With HSE06//r2SCAN+rVV10, we obtain for the reaction O(surface) + 2 HF(g) → 2 F(surface) + H2O(g) on hexagonal La₂O₃(0001), initially bare, with 3.3 O per nm² each replaced by 2 F (surface unit cell of 1.20 nm²) (remark: not checked against measurements; a rebuilt layer, which a real surface needn't reach) an avg. reaction energy, zero to current coverage of -3.27 eV and a coverage-averaged reaction energy, 1.7 nm⁻² → this coverage of -4.05 eV.
With rev-vdW-DF2//r2SCAN+rVV10, we obtain for the reaction H(surface) + 1/2 I2(g) → I(surface) + 1/2 H2(g) on H-terminated 4H-SiC(0001̄) (one H per top C) with 12.2 H per nm² replaced by I (surface unit cell of 0.98 nm²) (remark: r2SCAN+rVV10 missed its lab check on metals; a rebuilt layer, which a real surface needn't reach; on the hexagonally stacked one of this polytype's two terraces) an avg. reaction energy, zero to current coverage of 1.57 eV.
Calculations on the reaction HBr(g) → HBr(surface, split or whole) on siloxane-bridged α-quartz SiO₂(0001) with 7.0 HBr/nm² adsorbed on the bare surface (surface unit cell of 1.44 nm²) with rev-vdW-DF2//r2SCAN+rVV10 (remark: not checked against measurements; a rebuilt layer, which a real surface needn't reach) yield an avg. reaction energy, zero to current coverage of -0.55 eV and a coverage-averaged reaction energy, 4.9 nm⁻² → this coverage of -0.20 eV.
With r2SCAN+rVV10, we obtain for the reaction I(g) → I(surface) on Au(100) surface carrying 5.9 adsorbed iodine atoms per nm², with no termination before adsorption (surface unit cell of 1.34 nm²) (remark: this method missed its lab check) an avg. reaction energy, zero to current coverage of -2.49 eV.
With r2SCAN+rVV10, we obtain for the reaction O(surface) + 1/2 S2(g) → S(surface) + 1/2 O2(g) on initially bare rutile GeO2(110), after replacing 2.8 O per nm² by S (surface unit cell of 1.07 nm²) (remark: not checked against measurements; sensitive to the slab's thickness) an avg. reaction energy, zero to current coverage of 1.80 eV.
With RPBE//r2SCAN+rVV10, we obtain for the reaction OH(surface) + HBr(g) → Br(surface) + H2O(g) on hydroxylated m-ZrO₂(001) [7.5 bridging OH nm⁻², 0.9 OH nm⁻² → Br] (surface unit cell of 1.07 nm²) (remark: not checked against measurements) an avg. reaction energy, zero to current coverage of 0.09 eV.
With HSE06//r2SCAN+rVV10, we obtain for the reaction HCl(g) → HCl(surface, split or whole) on H-capped Si₀.₅Ge₀.₅(100)-(2×1) (one H per dimer atom) after uptake of 2.4 HCl per nm² (surface unit cell of 1.23 nm²) (remark: r2SCAN+rVV10 missed its lab check on metals; a rebuilt layer, which a real surface needn't reach; one random arrangement of the alloy) an avg. reaction energy, zero to current coverage of -0.75 eV and a coverage-averaged reaction energy, 1.6 nm⁻² → this coverage of -0.89 eV.
With RPBE//r2SCAN+rVV10, we obtain for the reaction H(g) → H(surface) on H-covered GaN(101̄0) at a coverage of 2.0 H atoms/nm², starting from the clean surface (surface unit cell of 0.99 nm²) (remark: not checked against measurements) an avg. reaction energy, zero to current coverage of -3.06 eV.
With r2SCAN+rVV10, we obtain for the reaction 1/2 I2(g) → I(surface) on initially bare Rh(100), after adsorbing 10.5 I per nm² (1.15 nm² cell) (remark: this method missed its lab check; a rebuilt layer, which a real surface needn't reach; its electronic state is in doubt; r2SCAN+rVV10's magnetism here may be an artefact) an avg. reaction energy, zero to current coverage of -1.81 eV and a coverage-averaged reaction energy, 7.0 nm⁻² → this coverage of -0.63 eV.
Calculations on the reaction H2S(g) → S(surface) + H2(g) on Nb(110) surface carrying 4.3 adsorbed sulfur atoms per nm², with no termination before adsorption (surface unit cell of 0.92 nm²) with RPBE//r2SCAN+rVV10 (remark: r2SCAN+rVV10 missed its lab check) yield an avg. reaction energy, zero to current coverage of -2.92 eV.